Calculated properties

Crystal; Space group; System; Method; Remark; Result
Tl2GaAl2N5; I-4m2; -; TM; -; calculated band-gap energy 0.0 eV
Ga2P2Sr; R-3m, rhombohedral; -; r²SCAN; -; calculated band-gap energy 0.3 eV
NiO6Zn5; C2/m, monoclinic; applied [100]–[010] shear of +4.5%; PET-OMat-S (machine-learned potential); -; lowest zone-center optical phonon frequency (negative if imaginary) 117.5 1/cm
AsCs3Ga3H3Sb2; R3, rhombohedral; -; PBE0-1/3; -; compression modulus 30 GPa
BaN2O8Zr; P-3m1, trigonal; -; GGA-PBEsol; -; E_form -1.4 eV/atom
As3CdFeSbSn2; Cm, monoclinic; -; MS1; not the ground state; "DOS within ~0.2 eV of EF 0.148 states/eV per atom; spin polarization P close to the Fermi level 1.82 %; largest atomic spin magnetic moment 3.194 μB"
D022 Al3V; -; +1.6% uniaxial deformation along [100]; HSE; -; calculated band-gap energy 0.0 eV
F6SnSr; R-3, rhombohedral; -; r²SCAN; -; V/N 20 Å³ per atom
Cd2Cl7K3; I4/mmm, tetragonal; -; r²SCAN; -; "theoretical density 2.816 g cm⁻³; average nearest-neighbor distance 2.749 Å; unit cell dimension a 5.200 Å; lattice parameter c 25.74 Å; mean radius of the first coordination shell around the potassium site 3.543 Å"
half-Heusler BiRhZr; -; +1% (001) biaxial strain; optB88-vdW; -; calculated smallest direct gap 0.869 eV
LiNi2AsP; Cmcm; -; HSE; -; V/N 14 Å³ per atom
HfN2OZr; I4mm, tetragonal; -; r²SCAN; -; V/N 18 Å³ per atom
CNTaV; P63mc, hexagonal; -; r²SCAN; -; E_form -0.9 eV/atom
LaSc3S4; Pm-3m; -0.75% biaxial strain in the (001) plane; HSE12; -; calculated band-gap energy 0.0 eV
ordered Ba0.5Ca0.5; Fd-3m, cubic; lattice parameters set to BaSr values; r²SCAN; -; "average nearest-neighbor distance 4.274 Å; average distance from the Ca site to its 8 nearest neighbors 4.274 Å"
ScGaAl; Pmma; -; HSE; -; calculated band-gap energy 0.0 eV